Relaxed structures from a DFT study of F on C's site at the threading edge (a-type) dislocation in SiC (P63mc)

They can include metastable forms and reference structures, such as a clean host or a free molecule. Learned potentials proposed many of the starting structures, and made any amorphous part.

The defect in the perfect supercell (C239FSi240, charge +1), relaxed in r2SCAN:
480
Lattice="15.3883 -15.992 0 15.3883 15.992 0 0 0 10.0766" pbc="T T T"
Si 16.926 -13.045 0.002
Si 6.16 -5.35 0.005
Si 9.231 -5.332 0
Si 24.621 -5.332 0
Si 4.625 -2.705 0.011
Si 7.687 -2.669 0.005
Si 10.764 -2.662 0
Si 23.088 -2.662 0
Si 26.165 -2.669 0.005
Si 6.105 -0.01 0.009
Si 9.211 -0.002 0.002
Si 12.299 0 0
Si 21.553 0 -0.001
Si 24.641 -0.002 0.002
Si 27.747 -0.01 0.009
Si 7.678 2.662 -0.001
Si 10.761 2.662 0
Si 13.843 2.661 0
Si 16.926 2.661 0
Si 20.009 2.661 0
Si 23.091 2.662 0
Si 26.174 2.662 -0.001
Si 12.304 5.322 0
Si 15.385 5.32 0.001
Si 18.467 5.32 0.001
Si 21.548 5.322 0
Si 10.766 7.987 0
Si 13.844 7.979 0.003
Si 16.926 7.978 0.004
Si 20.008 7.979 0.003
Si 23.086 7.987 0
Si 12.304 10.642 0.005
Si 15.382 10.629 0.008
Si 18.47 10.629 0.008
Si 13.838 13.287 0.011
Si 16.926 13.254 0.01
Si 2.988 -0.152 0.1
Si 15.476 15.84 0.1
C 16.926 -13.346 1.827
C 13.858 -13.326 1.878
C 12.315 -10.659 1.879
C 15.383 -10.644 1.865
C 18.469 -10.644 1.865
C 10.772 -7.995 1.884
C 13.846 -7.985 1.878
C 16.926 -7.981 1.875
C 20.006 -7.985 1.878
C 23.08 -7.995 1.884
C 6.156 -5.342 1.893
C 9.23 -5.332 1.889
C 12.306 -5.324 1.885
C 15.385 -5.32 1.882
C 18.466 -5.321 1.882
C 21.546 -5.324 1.885
C 24.622 -5.332 1.889
C 4.615 -2.683 1.9
C 7.687 -2.669 1.894
C 10.764 -2.663 1.889
C 13.844 -2.66 1.886
C 16.926 -2.659 1.885
C 20.008 -2.66 1.886
C 23.088 -2.663 1.889
C 26.165 -2.669 1.894
C 6.138 -0.006 1.895
C 9.219 -0.001 1.89
C 12.301 0.001 1.888
C 15.384 0.002 1.887
C 18.468 0.002 1.887
C 21.55 0.001 1.888
C 24.633 -0.001 1.89
C 27.713 -0.006 1.895
C 4.605 2.666 1.878
C 7.682 2.664 1.887
C 10.762 2.663 1.888
C 13.844 2.663 1.889
C 16.926 2.662 1.889
C 20.008 2.663 1.889
C 23.09 2.663 1.888
C 26.17 2.664 1.887
C 6.149 5.333 1.879
C 9.226 5.328 1.886
C 12.304 5.325 1.889
C 15.385 5.323 1.89
C 18.467 5.323 1.89
C 21.547 5.325 1.889
C 24.626 5.328 1.886
C 10.767 7.99 1.889
C 13.845 7.985 1.891
C 16.926 7.984 1.892
C 20.007 7.985 1.891
C 23.085 7.99 1.889
C 15.386 10.644 1.896
C 18.466 10.644 1.896
C 12.308 10.65 1.893
C 13.849 13.309 1.9
C 16.926 13.303 1.9
C 3.078 -0.038 1.953
C 15.385 15.955 1.953
Si 15.377 -14.232 2.499
Si 13.849 -11.544 2.507
Si 16.926 -11.514 2.481
Si 9.235 -8.887 2.518
Si 12.31 -8.879 2.512
Si 15.386 -8.862 2.506
Si 18.466 -8.862 2.506
Si 21.541 -8.879 2.512
Si 7.696 -6.226 2.522
Si 10.77 -6.217 2.517
Si 13.846 -6.206 2.513
Si 16.926 -6.202 2.511
Si 20.006 -6.206 2.513
Si 23.081 -6.217 2.517
Si 6.157 -3.568 2.528
Si 9.229 -3.555 2.522
Si 24.622 -3.555 2.522
Si 12.306 -3.547 2.518
Si 15.386 -3.543 2.515
Si 18.466 -3.543 2.515
Si 21.546 -3.548 2.518
Si 4.626 -0.913 2.543
Si 7.687 -0.892 2.523
Si 10.764 -0.887 2.52
Si 13.844 -0.884 2.518
Si 16.926 -0.883 2.518
Si 20.008 -0.884 2.518
Si 23.088 -0.887 2.52
Si 26.165 -0.892 2.523
Si 29.226 -0.913 2.543
Si 3.087 1.76 2.499
Si 6.149 1.773 2.518
Si 9.225 1.776 2.52
Si 12.304 1.777 2.52
Si 15.385 1.777 2.519
Si 18.467 1.777 2.519
Si 21.548 1.777 2.52
Si 24.627 1.776 2.52
Si 27.703 1.773 2.518
Si 4.614 4.448 2.507
Si 7.689 4.442 2.516
Si 10.766 4.439 2.519
Si 13.845 4.437 2.52
Si 16.926 4.437 2.521
Si 20.007 4.438 2.52
Si 23.086 4.439 2.519
Si 26.163 4.442 2.516
Si 9.229 7.105 2.518
Si 12.306 7.1 2.521
Si 15.385 7.097 2.522
Si 18.466 7.097 2.522
Si 21.546 7.1 2.521
Si 10.768 9.765 2.522
Si 13.845 9.758 2.525
Si 16.926 9.756 2.526
Si 20.007 9.758 2.525
Si 12.307 12.424 2.528
Si 15.384 12.415 2.531
Si 18.468 12.415 2.531
Si 1.538 -0.925 2.563
C 15.394 -14.215 4.39
C 13.853 -11.546 4.402
C 16.926 -11.52 4.358
C 9.235 -8.886 4.412
C 12.312 -8.88 4.407
C 15.386 -8.866 4.398
C 18.465 -8.866 4.398
C 21.54 -8.88 4.407
C 7.694 -6.224 4.416
C 10.77 -6.217 4.412
C 13.847 -6.208 4.407
C 16.926 -6.205 4.405
C 20.005 -6.208 4.407
C 23.082 -6.217 4.412
C 6.152 -3.562 4.422
C 9.227 -3.554 4.416
C 24.625 -3.554 4.416
C 12.305 -3.547 4.412
C 15.385 -3.544 4.41
C 18.466 -3.544 4.41
C 21.547 -3.547 4.412
C 1.538 -0.911 4.441
C 4.619 -0.902 4.435
C 7.683 -0.889 4.42
C 10.762 -0.886 4.415
C 13.844 -0.883 4.413
C 16.926 -0.883 4.412
C 20.008 -0.883 4.413
C 23.09 -0.886 4.415
C 26.169 -0.889 4.42
C 29.233 -0.902 4.435
C 3.07 1.777 4.39
C 6.145 1.775 4.413
C 9.223 1.777 4.414
C 12.303 1.778 4.414
C 15.385 1.778 4.414
C 18.467 1.778 4.414
C 21.549 1.778 4.414
C 24.629 1.777 4.414
C 27.707 1.775 4.413
C 4.61 4.446 4.402
C 7.687 4.442 4.41
C 10.765 4.44 4.413
C 13.845 4.439 4.415
C 16.926 4.439 4.415
C 20.007 4.439 4.415
C 23.087 4.44 4.413
C 26.165 4.442 4.41
C 9.228 7.106 4.412
C 12.306 7.102 4.415
C 15.386 7.101 4.417
C 18.466 7.101 4.417
C 21.546 7.102 4.415
C 10.769 9.768 4.416
C 13.847 9.763 4.419
C 16.926 9.762 4.42
C 20.005 9.763 4.419
C 12.311 12.43 4.422
C 15.387 12.425 4.425
C 18.465 12.425 4.425
Si 13.851 -13.323 5.025
Si 16.926 -13.284 4.953
Si 12.31 -10.656 5.029
Si 15.383 -10.638 5.009
Si 18.468 -10.638 5.009
Si 10.77 -7.993 5.034
Si 13.845 -7.981 5.027
Si 16.926 -7.977 5.024
Si 20.007 -7.981 5.027
Si 23.082 -7.993 5.034
Si 6.155 -5.341 5.043
Si 9.23 -5.331 5.039
Si 12.306 -5.323 5.034
Si 15.385 -5.318 5.031
Si 18.466 -5.318 5.031
Si 21.546 -5.323 5.034
Si 24.622 -5.331 5.039
Si 7.689 -2.669 5.043
Si 10.766 -2.662 5.038
Si 13.845 -2.658 5.036
Si 16.926 -2.657 5.035
Si 20.007 -2.658 5.036
Si 23.086 -2.662 5.038
Si 26.163 -2.669 5.043
Si 3.079 -0.01 5.017
Si 9.225 0.001 5.041
Si 12.304 0.002 5.038
Si 15.385 0.003 5.037
Si 18.467 0.003 5.037
Si 21.548 0.002 5.038
Si 24.627 0.001 5.041
Si 4.613 2.669 5.025
Si 7.688 2.666 5.036
Si 10.766 2.664 5.038
Si 13.845 2.664 5.038
Si 16.926 2.663 5.038
Si 20.007 2.664 5.038
Si 23.086 2.664 5.038
Si 26.164 2.666 5.036
Si 6.154 5.336 5.029
Si 9.229 5.33 5.036
Si 12.306 5.326 5.039
Si 15.386 5.324 5.04
Si 18.466 5.324 5.04
Si 21.546 5.326 5.039
Si 24.623 5.33 5.036
Si 10.769 7.991 5.039
Si 13.846 7.986 5.041
Si 16.926 7.984 5.042
Si 20.006 7.986 5.041
Si 23.083 7.991 5.039
Si 15.386 10.644 5.045
Si 18.466 10.644 5.045
Si 12.309 10.651 5.043
Si 15.384 15.982 5.017
Si 4.615 -2.682 5.051
Si 6.151 -0.001 5.051
Si 27.701 -0.001 5.051
Si 13.848 13.31 5.051
Si 16.926 13.3 5.053
C 16.926 -13.25 6.815
C 13.859 -13.323 6.921
C 12.314 -10.658 6.919
C 15.388 -10.631 6.899
C 18.464 -10.631 6.899
C 10.771 -7.994 6.923
C 13.846 -7.98 6.915
C 16.926 -7.975 6.912
C 20.006 -7.98 6.915
C 23.08 -7.994 6.923
C 6.153 -5.337 6.931
C 9.229 -5.33 6.927
C 12.306 -5.322 6.923
C 15.385 -5.318 6.92
C 18.466 -5.318 6.92
C 21.546 -5.322 6.923
C 24.623 -5.33 6.927
C 4.607 -2.67 6.937
C 7.683 -2.665 6.932
C 10.763 -2.662 6.927
C 13.844 -2.659 6.924
C 16.926 -2.658 6.923
C 20.008 -2.659 6.924
C 23.089 -2.662 6.927
C 26.168 -2.665 6.932
C 0.016 0.008 6.935
C 3.059 0.008 6.936
C 6.133 0.003 6.942
C 9.217 0.001 6.931
C 12.301 0.002 6.927
C 15.384 0.002 6.926
C 18.468 0.002 6.926
C 21.551 0.002 6.927
C 24.635 0.001 6.931
C 27.719 0.003 6.942
C 4.605 2.669 6.92
C 7.683 2.665 6.925
C 10.762 2.664 6.926
C 13.844 2.663 6.927
C 16.926 2.663 6.927
C 20.008 2.663 6.927
C 23.09 2.664 6.926
C 26.169 2.665 6.925
C 6.15 5.334 6.919
C 9.227 5.328 6.924
C 12.305 5.325 6.927
C 15.385 5.324 6.928
C 18.466 5.324 6.928
C 21.547 5.325 6.927
C 24.625 5.328 6.924
C 10.769 7.992 6.927
C 13.846 7.987 6.929
C 16.926 7.985 6.931
C 20.006 7.987 6.929
C 23.083 7.992 6.927
C 15.386 10.648 6.933
C 18.466 10.648 6.933
C 12.311 10.655 6.931
C 13.857 13.322 6.937
C 16.926 13.309 6.938
Si 1.538 0.968 7.277
Si 15.378 -12.395 7.509
Si 18.473 -12.395 7.509
Si 13.842 -9.75 7.54
Si 20.01 -9.75 7.54
Si 16.926 -9.743 7.537
Si 15.384 -7.09 7.547
Si 18.468 -7.09 7.547
Si 12.313 -12.434 7.552
Si 10.771 -9.77 7.553
Si 9.23 -7.108 7.557
Si 12.305 -7.096 7.552
Si 21.547 -7.096 7.551
Si 4.614 -4.457 7.567
Si 7.689 -4.445 7.561
Si 10.766 -4.438 7.557
Si 13.845 -4.433 7.553
Si 16.926 -4.431 7.552
Si 20.007 -4.433 7.553
Si 23.086 -4.438 7.557
Si 26.162 -4.445 7.561
Si 3.066 -1.799 7.571
Si 6.145 -1.781 7.566
Si 9.224 -1.776 7.561
Si 12.303 -1.773 7.557
Si 15.385 -1.772 7.556
Si 18.467 -1.772 7.556
Si 21.548 -1.773 7.557
Si 24.628 -1.776 7.561
Si 27.706 -1.781 7.566
Si 4.595 0.894 7.574
Si 7.679 0.889 7.564
Si 10.761 0.888 7.559
Si 13.843 0.888 7.558
Si 16.926 0.888 7.557
Si 20.009 0.888 7.558
Si 23.091 0.888 7.559
Si 26.173 0.889 7.564
Si 29.257 0.894 7.574
Si 12.305 3.549 7.558
Si 15.385 3.548 7.559
Si 18.467 3.548 7.559
Si 21.547 3.549 7.558
Si 6.151 3.558 7.551
Si 9.226 3.552 7.557
Si 24.626 3.552 7.557
Si 7.693 6.222 7.553
Si 10.768 6.214 7.558
Si 13.846 6.209 7.56
Si 16.926 6.208 7.56
Si 20.006 6.209 7.56
Si 23.084 6.214 7.558
Si 9.233 8.884 7.557
Si 12.308 8.875 7.561
Si 15.386 8.868 7.563
Si 18.466 8.868 7.563
Si 21.544 8.875 7.561
Si 13.849 11.535 7.567
Si 16.926 11.523 7.567
Si 15.398 14.193 7.571
F 1.538 1.534 8.964
C 12.33 -12.446 9.446
C 15.372 -12.371 9.42
C 18.48 -12.371 9.42
C 10.775 -9.775 9.447
C 13.836 -9.744 9.434
C 16.926 -9.743 9.434
C 20.016 -9.744 9.434
C 12.303 -7.095 9.446
C 15.384 -7.091 9.442
C 18.468 -7.091 9.442
C 21.549 -7.095 9.446
C 13.844 -4.434 9.448
C 16.926 -4.433 9.447
C 20.008 -4.434 9.448
C 15.384 -1.774 9.45
C 18.468 -1.774 9.45
C 6.133 3.546 9.446
C 7.689 6.217 9.447
C 9.232 -7.109 9.451
C 4.62 -4.472 9.46
C 7.689 -4.446 9.456
C 10.764 -4.437 9.451
C 23.087 -4.437 9.451
C 26.163 -4.446 9.456
C 3.076 -1.862 9.458
C 6.138 -1.785 9.46
C 9.22 -1.777 9.455
C 12.302 -1.775 9.451
C 21.55 -1.775 9.451
C 24.632 -1.777 9.455
C 27.713 -1.785 9.46
C 4.501 0.867 9.473
C 7.653 0.884 9.458
C 10.752 0.886 9.454
C 13.84 0.886 9.452
C 16.926 0.886 9.452
C 20.012 0.886 9.452
C 23.1 0.886 9.454
C 26.199 0.884 9.458
C 29.351 0.867 9.473
C 9.218 3.548 9.451
C 12.301 3.547 9.453
C 15.384 3.546 9.453
C 18.468 3.546 9.453
C 21.551 3.547 9.453
C 24.634 3.548 9.451
C 10.765 6.211 9.452
C 13.844 6.206 9.454
C 16.926 6.205 9.455
C 20.008 6.207 9.454
C 23.087 6.211 9.452
C 9.232 8.883 9.451
C 12.305 8.87 9.455
C 15.384 8.861 9.457
C 18.468 8.861 9.457
C 21.546 8.87 9.455
C 13.844 11.52 9.46
C 16.926 11.5 9.46
C 15.387 14.13 9.458
Si 13.87 -13.332 10.072
Si 12.313 -10.659 10.068
Si 15.368 -10.595 10.057
Si 18.483 -10.596 10.057
Si 10.771 -7.994 10.072
Si 13.841 -7.971 10.066
Si 16.926 -7.966 10.063
Si 20.011 -7.971 10.066
Si 23.081 -7.994 10.072
Si 12.305 -5.32 10.073
Si 15.385 -5.315 10.07
Si 18.467 -5.315 10.07
Si 21.547 -5.32 10.073
Si 13.844 -2.659 10.074
Si 16.926 -2.657 10.073
Si 20.008 -2.659 10.074
Si 15.384 0.001 10.075
Si 18.468 0.001 10.075
Si 4.593 2.66 10.072
Si 6.151 5.333 10.068
Si 9.226 5.326 10.074
Si 24.626 5.326 10.074
